tetragonal Be2 N2 Sr1 (space group I4/mcm, no. 140)
functional: r²SCAN
optical dielectric constant calculated with r2SCAN: 4.66

orthorhombic Bi1 Li1 O2 (space group Ibam, no. 72)
functional: r²SCAN
optical dielectric constant calculated with r2SCAN: 4.96

Cs2PdF6 (space group Fm-3m)
functional: r²SCAN
optical dielectric constant calculated with r2SCAN: 2.28

arsenolite (As4O6)
functional: r²SCAN
optical dielectric constant calculated with r2SCAN: 2.94

tetragonal Br2 Cl4 K2 Zr1 (space group P4/mnc, no. 128)
functional: r²SCAN
optical dielectric constant calculated with r2SCAN: 3.08

cubic F6 Na1 Sb1 (space group Fm-3m, no. 225)
functional: r²SCAN
optical dielectric constant calculated with r2SCAN: 1.70

BaSr(CO3)2 (space group P21/m)
functional: r²SCAN
optical dielectric constant calculated with r2SCAN: 2.68

monoclinic Al1 F4 Tl1 (space group C2/c, no. 15)
functional: r²SCAN
optical dielectric constant calculated with r2SCAN: 2.82

diaspore (AlO(OH)) (space group Pnma, no. 62)
functional: r²SCAN
optical dielectric constant calculated with r2SCAN: 2.92

h-MgO
functional: r²SCAN
optical dielectric constant calculated with r2SCAN: 2.82
experiment: MgO (Fm-3m): electronic permittivity = 2.95 (table mostly at 300 K)

tetragonal Ba1 F4 La2 O2 (space group P4/nmm, no. 129)
functional: r²SCAN
optical dielectric constant calculated with r2SCAN: 3.00

tetragonal Br1 Cl2 Rb3 (space group P4/mmm, no. 123)
functional: r²SCAN
optical dielectric constant calculated with r2SCAN: 2.66

monoclinic Na2 O2 Sn1 (space group C2/m, no. 12)
functional: r²SCAN
optical dielectric constant calculated with r2SCAN: 4.09

orthorhombic Br2 La1 Lu1 O2 (space group Pmma, no. 51)
functional: r²SCAN
optical dielectric constant calculated with r2SCAN: 3.96

rhombohedral ordered Na0.2Li0.8Cl (space group R-3m, no. 166)
functional: r²SCAN
optical dielectric constant calculated with r2SCAN: 2.73

cubic BaSnO3 (space group Pm-3m, no. 221)
functional: r²SCAN
optical dielectric constant calculated with r2SCAN: 4.31
experiment: electronic permittivity = 3.39 (cubic perovskite, single crystal)

Ca3O2(OH)2 (space group R-3m)
functional: r²SCAN
optical dielectric constant calculated with r2SCAN: 3.06

triclinic Al1 Li1 S2 (space group P1, no. 1)
functional: r²SCAN
optical dielectric constant calculated with r2SCAN: 4.04

monoclinic Cs1 O2 Sb1 (space group C2/c, no. 15)
functional: r²SCAN
optical dielectric constant calculated with r2SCAN: 3.49

cubic antiperovskite Li3OCl
functional: r²SCAN
optical dielectric constant calculated with r2SCAN: 2.98

SrCd2I6 (space group P-31m)
functional: r²SCAN
optical dielectric constant calculated with r2SCAN: 4.19

rhombohedral Ca2 I2 Te1 (space group R-3m, no. 166)
functional: r²SCAN
optical dielectric constant calculated with r2SCAN: 4.27

corundum-type Mg4Ta2O9
functional: r²SCAN
optical dielectric constant calculated with r2SCAN: 3.59

Cs2AgSbCl6 double perovskite (space group Fm-3m)
functional: r²SCAN
optical dielectric constant calculated with r2SCAN: 4.22

orthorhombic Be1 S2 Zn1 (space group Pmc21, no. 26)
functional: r²SCAN
optical dielectric constant calculated with r2SCAN: 5.20

monoclinic Cl5 Mg4 P1 (space group C2/m, no. 12)
functional: r²SCAN
optical dielectric constant calculated with r2SCAN: 3.53

BiSbBr6 (space group P312)
functional: r²SCAN
optical dielectric constant calculated with r2SCAN: 4.94

tetragonal Br2 Cs1 F1 (space group P4/mmm, no. 123)
functional: r²SCAN
optical dielectric constant calculated with r2SCAN: 3.31

corundum-type Mg4Nb2O9
functional: r²SCAN
optical dielectric constant calculated with r2SCAN: 3.80

delafossite AgScO2
functional: r²SCAN
optical dielectric constant calculated with r2SCAN: 5.40

tetragonal Be4 N4 Sr3 Te1 (space group P4/nbm, no. 125)
functional: r²SCAN
optical dielectric constant calculated with r2SCAN: 5.35

rhombohedral Mg2 O6 Rh1 Ta1 (space group R3, no. 146)
functional: r²SCAN
optical dielectric constant calculated with r2SCAN: 4.73